Simulation summary

Formula	Space group	Functional	Remark	Ratio of bulk modulus to shear modulus	Longitudinal acoustic velocity [km/s]	vt [km/s]	Average elastic wave velocity vm [km/s]	Debye temperature TD [K]	Theoretical minimum κL [W/(m K)]
yttrium aluminum boride (Y2AlB2)	Cmmm	r²SCAN	metallic, and in good metals electrons carry most of the heat	1.28	6.69	4.13	4.56	533	1.3
silver niobium selenide (AgNb2Se4)	P3m1	r2SCAN+rVV10	metallic, and in good metals electrons carry most of the heat	2.19	3.67	1.96	2.19	235	0.55
intermetallic La5Pt2Sn	I4/mcm	r²SCAN	metallic, and in good metals electrons carry most of the heat	3.42	3.00	1.38	1.55	149	0.33
Sc4CoCu2	Cmmm	r²SCAN	metallic, and in good metals electrons carry most of the heat	1.88	5.40	3.01	3.35	378	0.91
titanium ruthenium antimonide (Ti5Ru6Sb)	Immm	r²SCAN	metallic, and in good metals electrons carry most of the heat	1.86	6.59	3.68	4.10	498	1.3
calcium lanthanum telluride (CaLa3Te4)	Cmmm	r2SCAN+rVV10	metallic, and in good metals electrons carry most of the heat	2.02	3.91	2.13	2.38	220	0.44
zirconium cobalt phosphide (ZrCoP)	Pnma	r²SCAN	metallic, and in good metals electrons carry most of the heat	1.66	7.14	4.12	4.58	568	1.5
intermetallic Ti5Co4Ag	P4/mmm	r²SCAN	metallic, and in good metals electrons carry most of the heat	2.07	5.93	3.21	3.59	442	1.2
lutetium platinum arsenide (LuPtAs)	P63/mmc	r²SCAN	metallic, and in good metals electrons carry most of the heat	2.90	3.82	1.86	2.09	232	0.58
ytterbium rhenium oxide (YbRe3O12)	P63/m	r²SCAN	-	3.12	2.62	1.24	1.40	164	0.44
Ba(ClO3)2·H2O	C2/c	r²SCAN	-	2.34	4.12	2.15	2.40	299	0.82
thallium terbium sulfide (TlTbS2)	R-3m	r2SCAN+rVV10	-	1.75	3.68	2.10	2.33	235	0.50